With hybrid DFT (HSE06), we obtain for V_O + 2 F near the a-HfO2/a-SiO2 interface (2.0 Å into the a-HfO2 from interface 1) (remark: one site in one model; shallow levels aren't counted) a stable charge with the Fermi level at the VBM of amorphous HfO2 of 2 e and a stable charge with the Fermi level at the CBM of amorphous HfO2 of 0.00 e. Calculations on O-vacancy defect near the interface of an amorphous HfO2 film on amorphous Al2O3 (within a-HfO2, 3.0 Å beyond interface 1, first shell of 3 Hf) with HISS (remark: one site in one model; shallow levels aren't counted; a lower structure may be missing) yield a stable charge with the Fermi level at the VBM of amorphous HfO2 of 2 e and a stable charge with the Fermi level at the CBM of amorphous HfO2 of 0.00 e.